{"formula": "O6ScTaZr", "sg": "P42nm", "case": "+1.5% [001]/[110] shear strain", "xc": "DD-RSH-CAM", "calculated lowest direct bandgap [eV]": 5.985}
{"formula": "Al3InP4S12Se4", "sg": "P1", "case": "cell parameters taken from Al3GaP4S12Se4", "xc": "HSE06 hybrid DFT", "calculated lowest direct bandgap [eV]": 3.196, "median optical transition energy E_med [eV]": 7.126}